DFT results

Q: What does r²SCAN with HSE06 band edges give for the H(i) defect in Y6MoO12 (R-3) (remark: further charges may be stable)?
A: The transition level above valence band (+1/0) is 2.60 eV and the transition level below conduction band (+1/0) is 1.04 eV.

Q: What does DFT-HSE06 give for the S(N) defect in CdCN2 (R-3m)?
A: The transition level above valence band (+1/-1) is 2.24 eV and the transition level below conduction band (+1/-1) is 1.39 eV.

Task: estimate the DFT-HSE06 result for the V(Ag) defect in AgZnInTe3 (Cm).
Answer: transition level above valence band (0/-1) 0.03 eV and transition level below conduction band (0/-1) 0.99 eV

Q: What does r²SCAN with HSE06 band edges give for the Zr(La) defect in langasite-type La3Ga5SnO14 (remark: By its imaginary polar vibration the perfect crystal would distort at 0 K, and these numbers are for the undistorted form)?
A: The transition level above valence band (+2/+1) is 0.85 eV, the transition level below conduction band (+2/+1) is 4.33 eV, the transition level above valence band (+1/-1) is 4.26 eV and the transition level below conduction band (+1/-1) is 0.92 eV.

Q: What does r²SCAN with HSE06 band edges give for the V(Be) defect in BeCdGe2P4 (I-4) (remark: further charges may be stable)?
A: The transition level above valence band (+1/0) is 0.17 eV, the transition level below conduction band (+1/0) is 1.54 eV, the transition level above valence band (0/-2) is 0.71 eV and the transition level below conduction band (0/-2) is 1.01 eV.

Q: What does DD-RSH-CAM give for the V(O) defect in ilmenite-type MgGeO3 (R-3)?
A: The transition level above valence band (-1/-2) is 7.14 eV and the transition level below conduction band (-1/-2) is 0.54 eV.

Q: What does DFT-HSE06 give for N vacancy in AlN (Fm-3m)?
A: The transition level above valence band (0/-1) is 4.90 eV and the transition level below conduction band (0/-1) is 1.16 eV.

Task: estimate the DFT-r2SCAN result for F on O's site next to Mg on Al's site in α-Al2O3 (R-3c).
Answer: transition level above valence band (0/-2) 7.23 eV